Crystal & Space group & System & Theory & Remark & Result \\
\hline
surface reaction in which Rh(cod)(Cp)* splits into Rh(cyclo[CCHCHCHCH])(cod)* and H* on a Rh(100) slab & - & cod: 1,5-cyclooctadiene & r²SCAN+rVV10//rev-vdW-DF2 & the same calculation in rev-vdW-DF2 missed its lab check & activation barrier relative to the adsorbed reactant 0.71 eV; E$_{TS}$ relative to the gas-phase reactant -1.69 eV \\
4H-SiC & - & complex formed by a vanadium-for-Si substitution and the H interstitial, 4H polytype, charge -2, spin 1, on the quasi-cubic site of Si, about Cs symmetry, nucleus: Si with 4 C at 1.82 to 1.90 Å, 3.11 Å from the atom with the most spin, mean of 2 alike & r²SCAN on HSE06 geometries & the isotropic part lacks core polarization & isotropic part of the ²⁹Si hyperfine tensor -20.4 MHz; ²⁹Si dipolar hyperfine coupling T (A∥ = a$_{iso}$ + 2T) -0.96 MHz \\
hydroxylated α-cristobalite SiO$_{2}$(101) surface with a single-silanol density of 4.9 OH/nm² & - & etch step (*O)3SiF + HF(g) + HF(g) → (*O)2SiF2 + *OH + HF(g) (HF breaking the Si-O back bond, with a second HF as the proton's relay), 1.63 nm² surface cell & r²SCAN+rVV10 & - & ΔZPE of activation from the adsorbed state -0.08 eV; difference in zero-point vibrational energy between the transition state and the separated reactants 0.09 eV; ZPE correction to the co-adsorption energy of the two molecules in the pre-reaction state 0.17 eV; zero-point contribution to the reaction energy with reactants and products both at infinite separation 0.10 eV \\
NiCl$_{2}$(10$\bar{1}$4) with a single extra NiCl$_{2}$ formula unit & - & reaction Ni(THF)* + 2 Cl* → NiCl2(THF)(g) at the added Ni atom (originally bonded to 4 Cl), 1.44 nm² surface cell & HSE06-D3(BJ)//r²SCAN+rVV10 & not checked against measurements & energy required for desorption of the etch product 1.76 eV \\
NaCl-type CaO with 8 Sr substituted for Ca per 16 formula units & - & single stress-free SQS, space group P1, pseudocubic axes a ≤ b ≤ c, single-domain response at 0 K and constant strain & DFT (LDA) & the same calculation in r2SCAN+rVV10 missed its lab check & Tr(ε$_{static}$)/3 21.0; static dielectric constant along a 21.8; static κ along the b axis 20.6; total (ionic + electronic) dielectric constant in the c direction 20.7 \\
breaking of the boron–oxygen bond of B(OH)$_{2}$–OSi(OH)$_{3}$, a molecular model of borosilicate glass, by the F⁻ anion in water & - & A-type (associative) path, +1 explicit H2O, 1 M etchant & ωB97M-V/SMD//B3LYP-D4 & this method missed its lab check; with so few waters the separated reactants lie too high, so the etchant seems too reactive & electronic energy of the reactant complex relative to the isolated reactants -85.8 kJ/mol; TS1 electronic energy relative to the free reactants (B-F bond forms) -53.8 kJ/mol; ΔE$_{elec}$ of the intermediate (adduct) vs. separated reactants -92.0 kJ/mol; ΔE$_{elec}$ of the B–O bond-breaking transition state TS2 vs. separated reactants -11.1 kJ/mol; product complex (PC) electronic energy relative to infinitely separated reactants -89.8 kJ/mol \\
Mo-site-doped 2H-MoTe$_{2}$ (P63/mmc) with an atomic ratio Zr/(Mo + Zr) of 4.17% (5.4×10²⁰ cm⁻³) & - & 3D bulk layered phase, charge-neutral ordered dopants, undoped r2SCAN+rVV10 cell, mm2 dopant site, no spin-orbit & LAK on r²SCAN+rVV10 geometries & not checked against measurements; another form is close in energy, and other methods may prefer it & CBM shift upon doping, with host-core alignment 0.029 eV; retained spectral weight at the conduction band minimum (CBM) 92 %; Zr contribution to the conduction band minimum 0.7 %; CBM exchange splitting ΔE$_{ex}$ (minority − majority) 0.068 eV \\
Ga1 N1 & - & complex formed by a Fe-for-Ga substitution and the Be interstitial, charge +1, Cs symmetry, local vibrational mode: the 3rd highest of 7, in a phonon gap & DFT (r2SCAN) & its lab check passed, but had no case like this & harmonic vibrational frequency 507 cm⁻¹ \\
HCHO* → HCO* + H* step on Mo(110) with a PhCH3 precoverage of 1.1 nm⁻² & - & surface cell area 1.75 nm² & rev-vdW-DF2 & this method missed its lab check on clean surfaces' barriers; any barrier to entering the layer is left out & E$_{TS}$ relative to the gas-phase reactant -2.01 eV \\
the reactant complex of the gas-phase abstraction Ni(EtCp)2 + CH3 → Ni(cyclo[C(CHCH3)CHCHCHCH])(EtCp) + CH4 & - & doublet & PW6B95-D3(BJ)//ωB97X-D3(BJ) & not checked against measurements & enthalpy at 298 K with respect to the infinitely separated reactants -17.4 kJ/mol \\
reaction Ni(tmeda)Cl2* → Ni(CH3N(CH2)CH2CH2N(CH3)CH3)Cl2* + H* on Ni/Si-terminated NiSi(111) precovered with 3.9 I per nm² & - & 1.54 nm² cell, tmeda: tetramethylethylenediamine & r²SCAN+rVV10//rev-vdW-DF2 & the same calculation in rev-vdW-DF2 missed its lab check on clean surfaces' barriers; the barrier may be too high, as the path starts above the reactants' lowest state; the barrier may be too low, as DFT didn't follow the whole path; may be bound too weakly, as this method favours another spin & activation barrier relative to the adsorbed reactant 2.06 eV \\
cubic Y2O3 & Ia-3 & N on O's site next to a vacancy of Y, charge +2, on the Y site with 6 O at 2.25 to 2.33 Å, atom: O with 1 N at 1.27 Å and 3 Y at 2.53 to 2.83 Å, 1.3 Å from the defect & r²SCAN ΔSCF & such values missed their lab check & O 1s initial-state CLS vs. defect-free bulk 4.61 eV \\
a bilayer of GaSe-type GaInS2 (S-Ga-In-S from the bottom) on HfSe2 sliding from AbC AbbA to AbC BccB stacking & - & sites lettered from the bottom, anions in capitals, strained to a common lattice & r²SCAN+rVV10 & not checked against measurements & interlayer binding energy (in AbC AbbA stacking) 16.38 meV/Å²; ΔE$_{slide}$ out of AbC AbbA stacking 22.53 meV per unit cell; areal sliding barrier from AbC AbbA stacking 1.872 meV/Å²; energy barrier to sliding out of AbC BccB stacking 8.59 meV per unit cell \\
gaseous Fe(CO)4(OH2) & - & name: aquatetracarbonyliron & binary-encounter-Bethe (BEB) theory on G0W0 levels//ωB97X-D3(BJ) & not checked against measurements & peak value of the total electron ionisation cross-section Q$_{ion}$ 19.0 Å²; electron energy at the ionization cross section maximum 96 eV \\
Ga atom dissolved interstitially in amorphous Ga$_{2}$O$_{3}$ & - & q = +3 e, Fermi level in mid-gap, arithmetic mean over the global-minimum sites of the cells & HSE06 on r²SCAN geometries & not checked against measurements; a learned potential made the glass & solution energy relative to a free Ga atom -6.20 eV \\
amorphous Ga-Zn oxide (Ga:Zn = 1:5) & - & O atom (bonded to 1 Ga and 3 Zn at 1.86 to 2.09 Å), defect-free, quenched sample 6 & HSE06 on r²SCAN geometries & such values missed their lab check; a learned potential made the glass; the sign means little, as η is near 1 & ¹⁷O quadrupole coupling constant (C_Q) -2.06 MHz \\
tetragonal SrTiO3 & I4/mcm & Cr on Ti's site, charge +2, atom: O with 1 Cr at 1.71 Å, 1 Ti at 2.21 Å and 4 Sr at 2.78 to 2.84 Å, 1.7 Å from the defect & r²SCAN ΔSCF & such values missed their lab check; metastable, as the same atoms form a lower defect & initial-state contribution to the O 1s core-level shift relative to the same site in the perfect crystal 1.66 eV \\
a-InGaO (In:Ga = 3:1) & - & In atom (bonded to 5 O; 3.99 Å from the defect) at an O vacancy (charge +2; the missing O was bonded to 3 In; nearest metals In at 2.5 Å, In at 2.6 Å, In at 2.9 Å, Ga at 3.1 Å and In at 3.2 Å) & DFT (r2SCAN) & such values missed their lab check, which had only other elements; a learned potential made the glass; includes a lasting rearrangement of the glass & C_Q(¹¹⁵In) -329 MHz; asymmetry η$_{Q}$ of the quadrupole coupling tensor 0.59 \\
m-ZrO$_{2}$ & - & complex formed by a Cl-for-O substitution and a Nb-for-Zr substitution, charge 0, spin 1, on the O site with 3 Zr at a mean 2.09 Å, about C1 symmetry, nucleus: Nb with 6 O at 2.11 to 2.24 Å and 1 Cl at 2.36 Å, part of the defect and with the most spin & r²SCAN on HSE06 geometries & transition-metal guests' couplings missed their lab check; the orbital term is left out, and may be large; in a test radical the isotropic part was over 25% off the all-electron value & axial part (A∥ − A$_{iso}$)/2 of the niobium-93 hyperfine tensor 22.0 MHz \\
bare monoclinic HfO2(001) & - & surface Hf atom (bonded to 5 O, and to F of the adsorbate; 0.9 Å below the adsorbate-free surface's top heavy atom) beside intact adsorbed WF6, coverage 0.95 per nm² & PBEsol ΔSCF on r²SCAN+rVV10 geometries & its lab check passed, but had no case like this; the surface is metastable, as it has a lower form; its calibration, in a metal, may not carry over; at best metastable, as a reacted form is lower; a bond of the surface opens; less sure for a transition metal in a compound & Hf 4f7/2 binding energy (referenced to the vacuum level of the adsorbate-free surface, calibrated to one measured line) 21.90 eV \\
a-InZnO (In:Zn = 2:1) & - & O atom (bonded to 2 In and 1 Zn; 3.56 Å from the defect) at an O vacancy with one H 4.4 Å away (charge -1; as H on metal; the missing O was bonded to 2 In and 2 Zn; the metals nearest to the vacant site are In at 1.8 Å, In at 2.0 Å, Zn at 2.2 Å, Zn at 3.2 Å and In at 3.5 Å) & DFT (r2SCAN) & not checked against measurements; a learned potential made the glass; the structure isn't a minimum in HSE06; it may ionize in a larger cell; metals trap two of the electrons, and in HSE06 such forms are almost never as stable as charge +1; without the cell's charged background, about 0.2 eV higher per unit of positive charge; with the core hole its sign may differ & initial-state oxygen 1s core-electron binding energy minus its mean value in the film without defects -0.20 eV; initial-state ΔBE(O 1s) vs. the same atom without the defect -0.09 eV \\
orthorhombic Si2 Ti1 & Fddd & free-standing (001) slab, 2.98 nm thick,, a shortest and c longest, 14 atomic planes, 5.1 ordered N adatoms per nm² on the top side, I ∥ [1$\bar{1}$0] at 300 K & PBEsol on rescaled r²SCAN geometries & not checked against measurements; functionals differ widely on its moments & ballistic Landauer conductance per width 18.3 G₀/nm; specific ballistic conductance G$_{b}$/A 0.477 ×10¹⁵ S/m²; area-normalized ballistic conductance relative to bulk 0.763; σ/σ$_{bulk}$ (same constant τ) 0.543; ballistic conductance normalised by that of the bare film for the same transport direction 1.01 \\
bare diamond(100) with an (2×1) reconstruction of symmetric dimers & - & Cl atom (bonded to Hf; Cl-Hf 2.31 Å; one of 2 alike) of intact adsorbed HfCl4, adsorbed at an areal density of 0.99/nm² & HSE06 ΔSCF on r²SCAN+rVV10 geometries & not checked against measurements; a lower magnetic state wasn't used & Cl 2p3/2 binding energy minus that of Cl bonded to Hf in gaseous HfCl$_{4}$ -1.46 eV \\
orthorhombic Hf$_{0.5}$Zr$_{0.5}$O$_{2}$ film between (001)-oriented tungsten electrodes, with 6.0 extra oxygen atoms per square nanometer & - & W atom (bonded to 1 O at 1.95 Å, 1 N at 2.08 Å and 6 W at 2.72 to 3.32 Å; bonded to the added N; in the electrode's outer plane that the polarization points away from) at N on O's site (1.3 Å outside the electrode's outer plane that the polarization points away from) in a stack & PBEsol ΔSCF on r²SCAN geometries & atoms' shifts narrowly missed their lab check; one small model of the interface; the stack has a lower, rebuilt form & W 4f7/2 core-electron binding energy (CEBE) from the Fermi level, with one-line calibration to experiment 31.36 eV; W 4f core-level shift (CLS) referenced to the mean binding energy within the electrode in the absence of the defect 0.31 eV; W 4f ΔBE (initial-state part, ref. mean BE inside the electrode without the defect) 0.41 eV; screening term of ΔBE(W 4f) vs. avg. BE inside the electrode without the defect -0.10 eV \\